First-principles data

| compound | space group | system | functional | result |
|---|---|---|---|---|
| trigonal Mo3S4Te4Ti | P3m1, No. 156 | -1% uniaxial strain along [11-20] | rVV10 | volume 23 Å³ per atom |
| orthorhombic Sr2Pd2Ag intermetallic | Immm, No. 71 | +1.5% shear strain between [010] and [100] | DFT (r2SCAN) | lowest optical phonon at the zone centre (negative if imaginary) 70.92 cm⁻¹ |